Simulation summary

At the r2SCAN-D4//ωB97X-D3(BJ) level, the gas-phase ligand-exchange reaction HfH2Cl2 + SiH4 → HfH3Cl + SiH3Cl (remark: not checked against measurements; the saddle lies below the separated products) shows an activation enthalpy at 298 K relative to the separated reactants on the singlet surface of 97.7 kJ/mol.

At the ωB97M-V with measured sublimation enthalpies level, the reaction Zn(C2H5)2(g) + 1/3 [CuI]3(g) → Cu(s) + Zn(C2H5)I(g) + 1/2 C2H4(g) + 1/2 C2H6(g) (remark: this method missed its lab check) shows a reaction enthalpy at 298 K of -0.88 eV.

According to RPBE, a single Ta adatom on Re(0001) (remark: the same calculation in r2SCAN+rVV10 missed its lab check on metal adatoms) has an adsorption energy referenced to the isolated gas-phase atom (negative if bound) of -6.493 eV.

At the r2SCAN-D4/SMD//B3LYP-D4 level, the aqueous cleavage of the Hf-N bond of Hf(NH2)3-NHHf(NH2)3 (a cluster model of a nitrogen-rich nitride of Hf) by HF2⁻ (3 further explicit waters, etchant at 1 mol/L, a path on which the metal first binds the new group) (remark: this method missed its lab check; includes the metal's uptake of water; the metal may hold too few waters; forms with a further bridge, which can be much lower, were left out) shows a ΔG(TS4) vs. separated reactants (H transfer, 25 °C) of -406.6 kJ/mol, a free energy of the fourth intermediate referenced to the isolated reactants, bond still whole with a new group other than water on the metal, T = 25 °C of -413.5 kJ/mol and a free energy of TS5 (Hf-N bond breaking) at 25 °C with respect to the separated reactants of -385.9 kJ/mol.